DFT results

AlIn₂Cu₃O₆ (C2/m, monoclinic), +3% (001) biaxial strain by PBE (remark: doubtful) -> directional harmonic mean hole mass ⟨1/mh*⟩⁻¹ 1.672 m₀
InCuAgPd₃ (P3m1, trigonal) by PBEsol -> electronic DOS in a window of about ±0.2 eV centered on the Fermi energy 0.361 states/eV per atom
beta-quartz silicon(IV) oxide, uniaxially strained by +1.5% along [11̄00], zero transverse strain by MACE-MPA-0 (machine-learned potential) -> strain energy 1.992 meV atom⁻¹, σ_uniaxial (tensile > 0) 3.031 GPa
full-Heusler AlFe₂V, -1% (110) biaxial strain by WC -> lowest optical phonon frequency at Γ (imaginary shown as negative) 235.5 cm⁻¹
HgGeSb₂ (R3m, rhombohedral), uniaxially strained by +1.6% along [0001], zero transverse strain by PBEsol -> electronic DOS in a window of about ±0.2 eV centered on the Fermi energy 0.335 states/eV per atom, strain energy 1.731 meV atom⁻¹, σ_uniaxial (tensile > 0) 1.101 GPa
Pd2NiGa (Pmm2) by PBEsol -> computed band gap 0.00 eV
Ruddlesden-Popper dibarium stannate, +3% (110) biaxial strain by PBEsol -> static dielectric constant ε0 23.9
Sn₈Ga₈Mn₇Zr₆ (I4/mmm, tetragonal) by PBE -> max. atomic spin moment ms 3.000 μB
WTa₂S₆ (Cm, monoclinic), +0.75% (001) biaxial strain by PBE+D3(BJ) -> cell length a 5.683 angstrom, b 9.845 angstrom, lattice constant c 6.209 angstrom, theoretical density 7.411 g/cc, mean NN distance 2.433 angstrom, smallest first-neighbour distance of tungsten 2.423 angstrom
Zr₂NiAgF₁₁ (C2/m, monoclinic) by PBE+U -> ΔEf -3.38 eV atom⁻¹
Sc3NiBC3 (Cm) by SevenNet-0 (machine-learned potential) -> Hill-averaged shear modulus GH 55.98 GPa, E_VRH 149.1 GPa
Cd7S6Se (R3m) by PW91 -> directional harmonic mean hole mass ⟨1/mh*⟩⁻¹ 0.390 m₀
Ta2ZnPb (Pmmm) by LDA (remark: doubtful) -> ⟨vF⟩ 4.109 10⁵ m/s
MgZnO2 (P3m1), +2% uniaxial strain along [0001] by PET-OMAD-S+D3(BJ) (machine-learned potential) -> strain energy 1.680 meV atom⁻¹, σ_uniaxial (tensile > 0) 2.471 GPa
ScGaN2 (P4/mmm) by PBEsol -> Hill-averaged shear modulus GH 141.7 GPa, E_VRH 346.9 GPa, elastic stiffness coefficient c11 428.3 GPa, elastic stiffness coefficient c12 72.28 GPa, elastic stiffness coefficient c13 134.1 GPa, elastic stiffness coefficient c33 348.3 GPa
NaBiS2 (I41/amd), +1% biaxial strain in the (001) plane by r²SCAN -> V/N 23.6 Å^3/atom